monoclinic K2NaCo(CN)6(001) surface (P2_1/c), N termination above K and C by DFT (r2SCAN) -> occupied surface-state energy referenced to the valence band top 0.21 eV, mean in-plane tensile surface stress -0.1 N/m
orthorhombic tantalum pentoxide(110) surface (Pbam), O termination above O and Ta by DFT (r2SCAN) -> occupied surface-state energy referenced to the valence band top 1.17 eV, mean in-plane tensile surface stress 0.4 N/m
monoclinic Pb2PdBr6(111) surface (P2_1/c), Br termination above Br and Br by r2SCAN+rVV10 -> occupied surface-state energy referenced to the valence band top 0.16 eV, mean in-plane tensile surface stress 0.4 N/m
cubic Cs2PtH6(331) surface (Fm-3m), 2 H termination above Cs by DFT (r2SCAN) -> occupied surface-state energy referenced to the valence band top 0.28 eV, mean in-plane tensile surface stress 0.1 N/m